Calculated properties

PET-OMat-S (machine-learned potential) run on monoclinic Co7Ni3 (space group No. 12) finished: lowest optical phonon frequency at Γ (imaginary shown as negative) = 124.7 cm-1
DFT-PBEsol run on cubic Al6K (space group No. 221) finished: theoretical bandgap energy = 0.00 eV
DFT-PBEsol run on orthorhombic NbAu3S2Se2 (space group No. 35) finished: S-wave velocity of the polycrystalline material = 1.676 km s⁻¹, θD^el = 188.2 K
MACE-MPA-0 (machine-learned potential) run on cubic RuScCs2O6 (space group No. 225) (remark: without LO-TO splitting) finished: highest Γ-point phonon frequency = 637 cm-1
DFT-r2SCAN run on Ti4VGe3 (space group I4/mcm), +2.4% uniaxial strain along [110] finished: lattice parameter a = 10.01 Å, unit-cell parameter c = 4.983 Å, calculated density = 6.124 g/cm^3, mean nearest-neighbour distance = 2.584 Å, shortest Ge–neighbor distance in the first coordination shell = 2.492 Å, longest center-to-vertex distance in the Ge coordination polyhedron = 2.885 Å
PET-MAD-S 1.6 (machine-learned potential) run on TaW4MoP6 (space group P3m1) finished: E_form = 0.09 eV atom⁻¹
PET-MAD-S 1.6 (machine-learned potential) run on monoclinic Al5NiAgBa (space group No. 12), +1.5% uniaxial strain along [010], other dimensions held finished: energy difference ΔE with respect to the unstrained lattice = 1.585 meV atom⁻¹, stress along the uniaxial loading direction (positive for tension) = 1.704 GPa
DFT-PBE run on orthorhombic Fe2RuTi3Ge3 (space group No. 46) finished: E_form = -0.58 eV atom⁻¹
DFT-HSE06 run on tetragonal Al2CaTe4 (space group No. 97) finished: average volume per atom = 31.7 A^3/atom
DFT-PBEsol run on tetragonal Al2Ir3Ta (space group No. 123) finished: single-crystal elastic constant C33 = 410.1 GPa, single-crystal elastic constant C44 = 161.6 GPa, isotropic Poisson ratio (VRH) = 0.274, polycrystalline longitudinal elastic wave velocity vl = 5.352 km s⁻¹, S-wave velocity of the polycrystalline material = 2.985 km s⁻¹, θD^el = 409.3 K
MACE-MPA-0 (machine-learned potential) run on tetragonal Pb2CoV5 (space group No. 115) finished: lowest optical phonon frequency at Γ (imaginary shown as negative) = 46.78 cm-1
DFT-r2SCAN run on rutile VO2 (space group P42/mnm), +1.5% shear strain between [001] and [100] finished: mean nearest-neighbour distance = 1.904 Å, shortest O–neighbor distance in the first coordination shell = 1.904 Å, longest center-to-vertex distance in the O coordination polyhedron = 1.928 Å
OFR2 run on orthorhombic AgAu2Ni3Sb2 (space group No. 38) finished: D(E) averaged from about 0.2 eV below to about 0.2 eV above EF = 0.515 states/eV per atom
DFT-PBEsol run on monoclinic NbRbCl6 (space group No. 12) (remark: doubtful: it relaxed to a cell whose proportions differ from the given one's by over 8%; without LO-TO splitting) finished: highest Γ-point phonon frequency = 364 cm-1
MACE-MPA-0 (machine-learned potential) run on hexagonal InIr2Y (space group No. 194) finished: single-crystal elastic constant C44 = 52.11 GPa, isotropic Poisson ratio (VRH) = 0.358, polycrystalline longitudinal elastic wave velocity vl = 3.888 km s⁻¹, S-wave velocity of the polycrystalline material = 1.827 km s⁻¹, θD^el = 225.5 K
DFT-PBEsol run on Cs2ZrClBr5 (space group I4mm) finished: average volume per atom = 34.4 A^3/atom